crystal  space group  system  theory  result
SrAu₈Ag₃  Cm  Li_{Ag} center (next to 4 Ag and 12 Au), 16.7% Li-doped  r2SCAN meta-GGA  density of states within about 0.4 eV of the Fermi level 0.263 states/eV per atom
UFeC2  P4/nmm  -  r2SCAN+SOC  density of states within about 0.4 eV of the Fermi level 1.010 states/eV per atom
V₂PdAuS₄  P-3m1  -  r2SCAN+rVV10  density of states within about 0.4 eV of the Fermi level 0.390 states/eV per atom
2H-NbS₂  -  -  rev-vdW-DF2  density of states within about 0.4 eV of the Fermi level 0.729 states/eV per atom
Ba₃Au₂In₇  R-3m  -  GGA-PBEsol  density of states within about 0.4 eV of the Fermi level 0.491 states/eV per atom; shear modulus (Hill average) 26.07 GPa; Young's modulus (Hill average) 66.19 GPa; elastic constant C11 77.80 GPa; elastic constant C12 24.93 GPa; elastic constant C13 36.35 GPa
Hf3Rh2NiInAl2  Cm  neutral Hf vacancy (site 2 of 2), 27-atom cell  r2SCAN+SOC  density of states within about 0.4 eV of the Fermi level 0.553 states/eV per atom
TiPt₁₂In₃  P4/mmm  neutral V_{In} center (site 2 of 2), 32-atom simulation cell  GGA-PBEsol  density of states within about 0.4 eV of the Fermi level 0.684 states/eV per atom
LaPdIn₄Ga₂  P4/mmm  Cd_{In} center, 1 out of 16  rev-vdW-DF2  density of states within about 0.4 eV of the Fermi level 0.299 states/eV per atom
MgLa₂Pd₂  P4/mbm  neutral V_{Pd} center, 30-atom simulation cell  HSE12s  density of states within about 0.4 eV of the Fermi level 0.621 states/eV per atom
Cu₂C₃S₃  P-1  Sn_{S} center (site 2 of 3), 1 out of 12  r2SCAN meta-GGA  density of states within about 0.4 eV of the Fermi level 0.234 states/eV per atom
Ag₂V₃S₆Te  P-62m  N_{S} center (4-fold site), 5.56% N-doped  HSE06 hybrid DFT  density of states within about 0.4 eV of the Fermi level 0.269 states/eV per atom
TiTa₃Co₈  P-4m2  W_{Ta} center (next to 12 Co and 4 Ta), 1 out of 6  GGA-PBEsol  density of states within about 0.4 eV of the Fermi level 1.424 states/eV per atom; spin polarisation near the Fermi level -10.65 %; net spin moment of the cell 4.915 μB; largest spin moment on one atom 0.377 μB
Rh₃Mg₂In  P4/mmm  -  optB88-vdW  density of states within about 0.4 eV of the Fermi level 0.486 states/eV per atom
Rh3Al  P4/mbm  neutral Al-on-Rh antisite (12-fold site), 32-atom cell  GGA-PBEsol  density of states within about 0.4 eV of the Fermi level 0.802 states/eV per atom
HfZr₂Ti₅N₄  Pmm2  Sn_{Ti} center (site 4 of 4), 1 out of 15  r2SCAN meta-GGA  density of states within about 0.4 eV of the Fermi level 0.497 states/eV per atom
CaZnSi  P63/mmc  -  BEEF-vdW  density of states within about 0.4 eV of the Fermi level 0.248 states/eV per atom